Calculated properties

| formula | space group | system | functional | remark | result |
|---|---|---|---|---|---|
| K3YCl6 | R-3 | neutral interstitial neon, 30-atom cell, from the pure elements | MS-B86bl | doubtful: it includes the strain energy of another functional's geometry | E_form 0.3 eV |
| CaAu2In | Fm-3m | cadmium-for-gold substitution, 1 in 16 | rMS-RPBEl | - | near-Fermi-level density of states (DOS, window half-width ≈ 0.4 eV) 0.358 states/eV per atom |
| trirutile MgBi2O6 | - | tantalum-for-bismuth substitution, 1 in 8 | r2SCAN | - | substitution energy E_sub -7.6 eV |
| HfZr2TaS8 | C2/m | phosphorus-for-sulfur substitution (site 3 of 4), 1 in 16 | r2SCAN+SOC | - | near-Fermi-level density of states (DOS, window half-width ≈ 0.4 eV) 0.310 states/eV per atom |
| SnGe6S3Te4 | Cm | iodine-for-sulfur substitution (next to 3 Ge), 1 in 6 | HSE06 | doubtful: it includes the strain energy of another functional's geometry | substitution energy E_sub 0.9 eV |
| Ca3PdCu | - | (010) surface slab, about 8 Å thick (on the ordered crystal's own axes), with La for the outermost Ca | WC | - | theoretical energy gap 0.0 eV |
| MgScS2 | R-3m | - | LDA | - | theoretical energy gap 0.0 eV |
| UNi5 | F-43m | Cu substituting for Ni (16-fold site), 1 in 20 | r2SCAN | doubtful: the moment doesn't fit the electron count, so bands are partly filled on this k-mesh | net spin magnetization integrated over the cell 0.852 μ_B; largest local magnetic moment (spin contribution) 0.885 μ_B |